DFT results

formula  space group  case  theory  E_vac − EF [eV]
Au-Bi compound Au2Bi3  #194  (0001) surface, 13.3 Å thick layer  DFT (LDA)  4.24